First-principles data

| crystal | symmetry | case | theory | remark | result |
|---|---|---|---|---|---|
| ZnF₂ adsorbed on the W (110) facet | - | - | rev-vdW-DF2 | this method missed its lab check on binding energies; an adsorbate has partly split; some starts fell apart, so it may be short-lived | harmonic Gibbs free energy of adsorption at 10 Pa and 200 °C -1.58 eV; harmonic Gibbs free energy of adsorption at 10 Pa and 300 °C -1.36 eV; harmonic Gibbs free energy of adsorption at 10 Pa and 400 °C -1.15 eV |
| rutile TiO2 with 4 Al for Ti and 4 Ta for Ti in 8 formula units | - | lowest arrangement found, stress-free, space group P-421m, the ideal rutile cell's axes a ≤ b | LDA | not checked against measurements | unit-cell dimension a 4.540 angstrom; b lattice parameter 4.540 angstrom; cell parameter along the c axis 2.943 angstrom; cell volume divided by the number of formula units 30.33 Å3 |
| RuAl (110) surface, bare before adsorption, with 23.9 × 10¹⁴ F atoms/cm² adsorbed | - | reaction HF(g) → F(surface) + 1/2 H2(g), surface area of 1.00 nm² per cell | RPBE//r2SCAN+rVV10 | r2SCAN+rVV10 missed its lab check; a rebuilt layer, which a real surface needn't reach; r2SCAN+rVV10's magnetism here may be an artefact | avg. reaction energy, zero to current coverage -0.96 eV |
| product complex of the vapor-phase ligand redistribution TaI₅ + AlH₃ → TaHI₄ + AlH₂I | - | total electron spin 0 | ωB97X-D3(BJ) | - | entropy minus the summed entropies of the isolated reactants, all at 1 bar and 298 K -142.5 J/(mol K); d(Ta–Al) of the additional bond between the reactants 2.92 angstrom; Mayer bond order of the additional Ta–Al bond between the two reactants 0.34; d(Ta–H) of the additional bond between the reactants 1.85 angstrom; Mayer bond order of the additional Ta–H bond between the two reactants 0.51; d(I–Al) of the additional bond between the reactants 2.59 angstrom |
| pyrite-type PtBi₂ | Pa3̄, No. 205 | r2SCAN-relaxed structure | LAK + Boltzmann transport with a constant relaxation time | the same calculation in r2SCAN missed its lab check on Hall coefficients for a constant mean free path; without dispersion, so weakly bound layers or chains may lie too far apart; the mean Hall coefficient's sign depends on the scattering that is assumed | ordinary RH (295 K, B → 0) -5.40 ×10⁻¹⁰ m³/C |
| bond scission of adsorbed SiH₃SiH₂ that gives SiH₃* and SiH₂* on the Si-terminated (111) surface of NiSi₂ | - | - | harmonic transition-state theory on rev-vdW-DF2 | this method missed its lab check on barriers | log₁₀ of the forward rate constant kf (s⁻¹) at 200 °C 5.1; log₁₀ of the forward rate constant kf (s⁻¹) at 300 °C 6.3; log₁₀ of the forward rate constant kf (s⁻¹) at 400 °C 7.1; log10 of the reverse rate constant in s⁻¹ at 300 °C, per site at unit coverages 4.5 |
| YSi | Cmcm, No. 63 | Si–vacancy pair on the Y sublattice | PBEsol | the same calculation in r2SCAN missed its lab check on diffusion in compounds | effective E_f of the defect in stoichiometric material at 300 °C 4.49 eV |
| W(110)/m-HfO₂(010)/W(110) stack with 5.6 extra O atoms per nm² | - | O atom (bonded to 3 W at 2.06 to 2.23 Å and 1 Hf at 2.06 Å; 1.2 Å outside the electrode's outer plane) in a stack | r2SCAN ΔSCF | atoms' shifts narrowly missed their lab check; one small model of the interface; the shift's zero is unsure by a few tenths of an eV | ΔEB(O 1s) relative to the m-HfO₂(010) average taken 3–5.5 Å from the metal electrode 0.31 eV |
| Si(100)-(2×1) fully covered by NH₂–Si–Si–H dimers, all oriented the same way within the row | - | etch step (*Si)2(*SiH)Si(NH2) + HF(g) → (*Si)(*SiH)SiF(NH2) + *SiH (HF breaking the Si-Si back bond), simulation cell of 1.18 nm² | r2SCAN+rVV10 | the product has a lower form | Δμ⊥ per cell (initial surface → adsorbed products, outward positive) 0.00 e Å |
| aqueous-phase deprotonation [Ca(H₂O)₈]²⁺ → [Ca(OH)(H₂O)₆]⁺ + H⁺ + H₂O | - | - | PBE0-D3(BJ)/SMD//B3LYP-D4 with 12 explicit outer waters | the same calculation in ωB97M-V/SMD missed its lab check; the method's mean absolute error on like measurements is 2.2 log units | ionisation constant pKa at 25 °C 6.8 |
| amorphous In-Ga-Zn oxide (In:Ga:Zn = 2:1:2) | - | Zn atom (neighbours O at 1.90, 1.97, 2.03 and 2.07 Å; nearest metal In at 3.02 Å), defect-free, quenched sample 4 | LAK ΔSCF on r2SCAN geometries | not checked against measurements; a learned potential made the glass | Zn 2p chemical shift in binding energy, referenced to the average of all Zn sites in the defect-free film 0.04 eV |
| gas-phase dissociative ionization e⁻ + InH3(py) → InH2(py) + H⁺ + 2 e⁻ | - | py: pyridine | ωB97M-V//ωB97X-D3(BJ) | not checked against measurements | Eth (thermochemical, 0 K) 16.63 eV |
| adsorbate-free Ru(0001) | - | Si atom (bonded to 3 C and Cl) of intact adsorbed SiMe3Cl, adsorbate coverage of 0.99 per nm² | PBEsol ΔSCF on r2SCAN+rVV10 geometries | its lab check passed, but had no case like this; at best metastable, as a reacted form is lower | binding energy Eb of the silicon 2p3/2 level with respect to the Fermi energy after calibration to one experimental line 101.11 eV |
| wurtzite AlN with Mg on 16.7% of the cation sites and Si on 16.7% of the cation sites | - | (0001) film at +3% biaxial strain, one quasi-random Al32Mg8Si8N48 cell, single domain | r2SCAN+rVV10 | - | clamped-ion piezoelectric coefficient e33 -0.27 C/m2; relaxed-ion minus clamped-ion piezoelectric constant e33 2.36 C/m2; clamped-ion component C33 of the elastic tensor 412 GPa |
| AlBr adsorbed on Mo(321) | - | - | rev-vdW-DF2 | some starts fell apart, so it may be short-lived | vibrational zero-point energy change accompanying adsorption 0.04 eV; net charge of the adsorbed species by Bader analysis 0.10 e; adsorption-induced work function change at a coverage of one adsorbate per 1.11 nm² -0.10 eV; highest unscaled harmonic adsorbate frequency ω_max 310 1/cm |
| In-Ga-Zn oxide (amorphous, 2:1:1 metal atomic ratio) | - | O atom (bonded to 2 In and 1 Ga; 2.92 Å from the defect) at interstitial H (charge +1; as a hydroxyl; nearest metals In at 2.4 Å, In at 2.5 Å, Ga at 2.6 Å, In at 2.8 Å and In at 3.0 Å) | r2SCAN | not checked against measurements; a learned potential made the glass; without the cell's charged background, about 0.2 eV higher per unit of positive charge; with the core hole its sign may differ | initial-state O 1s core-level binding energy shift relative to the O average in the defect-free film -0.15 eV; O 1s binding energy shift without final-state effects, relative to the same atom in the absence of the defect 0.21 eV |